{"formula": "Ba₃SiO", "sg": "Pm-3m, #221", "xc": "DFT-r2SCAN", "G_VRH [GPa]": 27.53, "E_VRH [GPa]": 68.14, "second-order elastic constant C11 [GPa]": 84.81, "second-order elastic constant C12 [GPa]": 22.49, "second-order elastic constant C44 [GPa]": 25.35, "Poisson's ratio (Hill)": 0.237}
{"formula": "HfTa₄Fe", "sg": "C2/m, #12", "xc": "SevenNet-0 (machine-learned potential)", "remark": "doubtful: it relaxed to a cell whose proportions differ from the given one's by over 8%", "G_VRH [GPa]": 26.38, "E_VRH [GPa]": 75.21, "Poisson's ratio (Hill)": 0.425, "aggregate compressional wave velocity V_P [km s⁻¹]": 3.691, "isotropic aggregate V_S [km s⁻¹]": 1.329, "θ_D from elastic constants [K]": 172.3}
{"formula": "Ba2Pd2SeS3", "sg": "Ima2", "xc": "MACE-MPA-0+D3(BJ) (machine-learned potential)", "G_VRH [GPa]": 17.34, "E_VRH [GPa]": 46.19, "largest normal-mode wavenumber at the simulation cell's Brillouin-zone center [1/cm]": 319.2, "energy difference ΔE with respect to the Pm ordered configuration [meV atom⁻¹]": 1.882, "Poisson's ratio (Hill)": 0.332, "aggregate compressional wave velocity V_P [km s⁻¹]": 3.567}
{"formula": "RaSnF₆", "sg": "R-3, #148", "xc": "DFT-r2SCAN", "G_VRH [GPa]": 24.57, "E_VRH [GPa]": 61.37, "second-order elastic constant C11 [GPa]": 82.21, "second-order elastic constant C12 [GPa]": 19.78, "second-order elastic constant C13 [GPa]": 13.97}
{"formula": "ordered InP₀.₅As₀.₅", "sg": "Pm, #6", "xc": "GFN1-xTB (tight binding)", "G_VRH [GPa]": 18.35, "E_VRH [GPa]": 49.98, "Poisson's ratio (Hill)": 0.362, "calculated Vickers hardness (empirical relation) [GPa]": 2.771, "aggregate compressional wave velocity V_P [km s⁻¹]": 4.073, "isotropic aggregate V_S [km s⁻¹]": 1.896}
{"formula": "Au₄CuIn₅", "sg": "P3m1, #156", "xc": "PET-OMat-S (machine-learned potential)", "G_VRH [GPa]": 8.25, "E_VRH [GPa]": 23.65, "second-order elastic constant C11 [GPa]": 56.20, "second-order elastic constant C12 [GPa]": 51.73, "second-order elastic constant C13 [GPa]": 50.09, "second-order elastic constant C33 [GPa]": 163.1}
{"formula": "fcc Ru", "xc": "MACE-MPA-0 (machine-learned potential)", "G_VRH [GPa]": 214.8, "E_VRH [GPa]": 527.0, "second-order elastic constant C11 [GPa]": 524.3, "second-order elastic constant C12 [GPa]": 220.5, "second-order elastic constant C44 [GPa]": 270.9, "Poisson's ratio (Hill)": 0.227, "experimental value": "Ru (P63/mmc): shear modulus 172 GPa; Ru (hcp, P63/mmc): Young's modulus 414 GPa (293 K, static), Poisson's ratio 0.251"}
{"formula": "YHfIr₂", "sg": "P4/mmm, #123", "xc": "MACE-MPA-0 (machine-learned potential)", "G_VRH [GPa]": 39.07, "E_VRH [GPa]": 107.9, "second-order elastic constant C11 [GPa]": 190.5, "second-order elastic constant C12 [GPa]": 128.3, "second-order elastic constant C13 [GPa]": 130.9, "second-order elastic constant C33 [GPa]": 192.7}
{"formula": "C₄H₁₅B₁₁Br₆Ge", "sg": "P-1, #2", "xc": "rVV10", "G_VRH [GPa]": 5.85, "E_VRH [GPa]": 15.18, "Poisson's ratio (Hill)": 0.296}
{"formula": "Mn₅Rh", "sg": "Cmmm, #65", "xc": "MACE-MPA-0 (machine-learned potential)", "G_VRH [GPa]": 82.34, "E_VRH [GPa]": 202.0, "largest normal-mode wavenumber at the simulation cell's Brillouin-zone center [1/cm]": 192.1, "Poisson's ratio (Hill)": 0.227, "aggregate compressional wave velocity V_P [km s⁻¹]": 5.179, "isotropic aggregate V_S [km s⁻¹]": 3.078}
{"formula": "CeNiAlSn3", "sg": "Cmcm", "xc": "MACE-MPA-0 (machine-learned potential)", "G_VRH [GPa]": 25.05, "E_VRH [GPa]": 66.79, "Poisson's ratio (Hill)": 0.333, "aggregate compressional wave velocity V_P [km s⁻¹]": 3.711, "isotropic aggregate V_S [km s⁻¹]": 1.856, "θ_D from elastic constants [K]": 220.7}
{"formula": "ZrAgIn", "sg": "P-62m, #189", "xc": "PET-MAD-S 1.6 (machine-learned potential)", "G_VRH [GPa]": 34.09, "E_VRH [GPa]": 91.27, "second-order elastic constant C11 [GPa]": 152.4, "second-order elastic constant C12 [GPa]": 58.13, "second-order elastic constant C13 [GPa]": 87.67, "second-order elastic constant C33 [GPa]": 94.32}
{"formula": "SnPd₂SeS₂", "sg": "C2/m, #12", "xc": "PET-OMat-S (machine-learned potential)", "G_VRH [GPa]": 18.72, "E_VRH [GPa]": 47.94, "Poisson's ratio (Hill)": 0.281, "aggregate compressional wave velocity V_P [km s⁻¹]": 3.159, "isotropic aggregate V_S [km s⁻¹]": 1.745, "θ_D from elastic constants [K]": 208.6}
{"formula": "Fe₆AlGe₂", "sg": "P-62m, #189", "xc": "MACE-MPA-0 (machine-learned potential)", "G_VRH [GPa]": 35.00, "E_VRH [GPa]": 97.46, "second-order elastic constant C11 [GPa]": 192.4, "second-order elastic constant C12 [GPa]": 141.2, "second-order elastic constant C13 [GPa]": 122.4, "second-order elastic constant C33 [GPa]": 199.2}
{"formula": "Y₂SnC", "sg": "P6₃/mmc, #194", "xc": "PET-OMat-S (machine-learned potential)", "G_VRH [GPa]": 47.96, "E_VRH [GPa]": 118.2, "second-order elastic constant C11 [GPa]": 144.8, "second-order elastic constant C12 [GPa]": 39.07, "second-order elastic constant C13 [GPa]": 36.36, "second-order elastic constant C33 [GPa]": 147.4}
{"formula": "VSn₂TaO₈", "sg": "Immm, #71", "xc": "MACE-MPA-0 (machine-learned potential)", "G_VRH [GPa]": 76.39, "E_VRH [GPa]": 200.6, "Poisson's ratio (Hill)": 0.313, "aggregate compressional wave velocity V_P [km s⁻¹]": 6.410, "isotropic aggregate V_S [km s⁻¹]": 3.346, "θ_D from elastic constants [K]": 485.3}
{"formula": "ordered Sn₀.₅Si₆.₅Pb", "sg": "P-42m, #111", "case": "in the unit cell of SnGe₂Si₁₃", "xc": "DFT-PBEsol", "G_VRH [GPa]": 41.83, "E_VRH [GPa]": 110.7, "second-order elastic constant C11 [GPa]": 147.7, "second-order elastic constant C12 [GPa]": 82.87, "second-order elastic constant C13 [GPa]": 83.96, "second-order elastic constant C33 [GPa]": 144.8}
{"formula": "Ba₄CuAuSb₂", "sg": "P4/mmm, #123", "xc": "PET-OMat-S (machine-learned potential)", "G_VRH [GPa]": 14.49, "E_VRH [GPa]": 37.27, "second-order elastic constant C11 [GPa]": 47.41, "second-order elastic constant C12 [GPa]": 24.20, "second-order elastic constant C13 [GPa]": 15.57, "second-order elastic constant C33 [GPa]": 55.79}
{"formula": "TaNi4", "sg": "R-3m", "xc": "PET-OMat-S (machine-learned potential)", "G_VRH [GPa]": 59.86, "E_VRH [GPa]": 161.7, "second-order elastic constant C11 [GPa]": 261.0, "second-order elastic constant C12 [GPa]": 147.2, "second-order elastic constant C13 [GPa]": 116.0, "second-order elastic constant C33 [GPa]": 345.4}
{"formula": "MnPd₄Au", "sg": "P-1, #2", "xc": "MACE-MPA-0 (machine-learned potential)", "G_VRH [GPa]": 48.03, "E_VRH [GPa]": 129.7, "largest normal-mode wavenumber at the simulation cell's Brillouin-zone center [1/cm]": 189.8, "Poisson's ratio (Hill)": 0.350, "aggregate compressional wave velocity V_P [km s⁻¹]": 4.188, "isotropic aggregate V_S [km s⁻¹]": 2.012}
{"formula": "SrIrNiBiSb", "sg": "P4/nmm, #129", "xc": "PET-OMat-S (machine-learned potential)", "G_VRH [GPa]": 30.03, "E_VRH [GPa]": 80.04, "second-order elastic constant C11 [GPa]": 117.9, "second-order elastic constant C12 [GPa]": 50.67, "second-order elastic constant C13 [GPa]": 64.42, "second-order elastic constant C33 [GPa]": 125.8}
{"formula": "VNi₄Si₅", "sg": "P3m1, #156", "xc": "MACE-MPA-0 (machine-learned potential)", "G_VRH [GPa]": 51.10, "E_VRH [GPa]": 138.2, "second-order elastic constant C11 [GPa]": 223.8, "second-order elastic constant C12 [GPa]": 154.1, "second-order elastic constant C13 [GPa]": 101.3, "second-order elastic constant C33 [GPa]": 241.6}
{"formula": "MgV₃Fe₈", "sg": "R3m, #160", "xc": "MACE-MPA-0 (machine-learned potential)", "G_VRH [GPa]": 72.88, "E_VRH [GPa]": 188.1, "second-order elastic constant C11 [GPa]": 256.2, "second-order elastic constant C12 [GPa]": 102.4, "second-order elastic constant C13 [GPa]": 93.25, "second-order elastic constant C33 [GPa]": 256.0}
{"formula": "Ti5Cu3Pt2", "sg": "P3m1", "xc": "EAM (force field)", "G_VRH [GPa]": 37.82, "E_VRH [GPa]": 102.9, "second-order elastic constant C11 [GPa]": 180.0, "second-order elastic constant C12 [GPa]": 117.9, "second-order elastic constant C13 [GPa]": 77.71, "second-order elastic constant C33 [GPa]": 200.2}
{"formula": "ordered Ta₀.₄Nb₀.₆", "sg": "I4/mmm, #139", "xc": "PET-OMat-S (machine-learned potential)", "G_VRH [GPa]": 13.08, "E_VRH [GPa]": 38.27, "second-order elastic constant C11 [GPa]": 224.1, "second-order elastic constant C12 [GPa]": 150.1, "second-order elastic constant C13 [GPa]": 150.3, "second-order elastic constant C33 [GPa]": 224.8}
{"formula": "Gd₂Sn₂O₇", "sg": "C2/m, #12", "xc": "CHGNet 0.3.0 (machine-learned potential)", "G_VRH [GPa]": 23.29, "E_VRH [GPa]": 64.56, "Poisson's ratio (Hill)": 0.386, "aggregate compressional wave velocity V_P [km s⁻¹]": 4.617, "isotropic aggregate V_S [km s⁻¹]": 1.988, "θ_D from elastic constants [K]": 260.0}
{"formula": "IrNi₆Cu", "sg": "P4/mmm, #123", "xc": "SevenNet-0 (machine-learned potential)", "G_VRH [GPa]": 70.86, "E_VRH [GPa]": 192.9, "second-order elastic constant C11 [GPa]": 290.4, "second-order elastic constant C12 [GPa]": 200.7, "second-order elastic constant C13 [GPa]": 207.5, "second-order elastic constant C33 [GPa]": 269.7}
{"formula": "Sc₆Zn₅Al", "sg": "Cmmm, #65", "xc": "PET-MAD-S 1.6 (machine-learned potential)", "G_VRH [GPa]": 44.00, "E_VRH [GPa]": 109.8, "Poisson's ratio (Hill)": 0.247, "aggregate compressional wave velocity V_P [km s⁻¹]": 5.333, "isotropic aggregate V_S [km s⁻¹]": 3.091, "θ_D from elastic constants [K]": 384.5}
{"formula": "Bi₂Se₂Te", "sg": "R3m, #160", "xc": "r2SCAN+D3(BJ)", "G_VRH [GPa]": 20.24, "E_VRH [GPa]": 50.36, "energy per atom referenced to the Pm structure [meV atom⁻¹]": -30.03, "Poisson's ratio (Hill)": 0.244}
{"formula": "LaCoGe", "sg": "I41md", "xc": "SevenNet-l3i5 (machine-learned potential)", "G_VRH [GPa]": 14.91, "E_VRH [GPa]": 42.42, "second-order elastic constant C11 [GPa]": 109.7, "second-order elastic constant C12 [GPa]": 77.45, "second-order elastic constant C13 [GPa]": 86.80, "second-order elastic constant C33 [GPa]": 102.3}
{"formula": "Cu2SnSiP4", "sg": "I-4", "xc": "PET-OMAD-S (machine-learned potential)", "G_VRH [GPa]": 21.76, "E_VRH [GPa]": 60.35, "second-order elastic constant C11 [GPa]": 103.1, "second-order elastic constant C12 [GPa]": 82.67, "second-order elastic constant C13 [GPa]": 78.99, "second-order elastic constant C33 [GPa]": 113.8}
{"formula": "antifluorite Li2S", "sg": "Fm-3m", "xc": "DFT-PBEsol", "G_VRH [GPa]": 33.68, "E_VRH [GPa]": 79.93, "second-order elastic constant C11 [GPa]": 86.13, "second-order elastic constant C12 [GPa]": 20.71, "second-order elastic constant C44 [GPa]": 34.34}